According to r2SCAN on r2SCAN+rVV10 geometries, a C atom (in C4H8O; bonded to 2 H and 2 C; C-C 1.52 Å) of reacted butanal (inserted into a surface Si-O bond) on a-SiO2 functionalized with OH at 4.1 groups/nm² (coverage 0.69 per nm²) (remark: one small patch, and a learned potential made the glass; the surface is metastable, as it has a lower form; other products may be lower) has a Bader charge of C (ground state) of 0.07 e, a Bader charge of C (with the core hole, counting its charge) of -1.06 e and an adsorbate's gain of Bader electrons with the core hole (which overstates the charge transfer) of 0.11.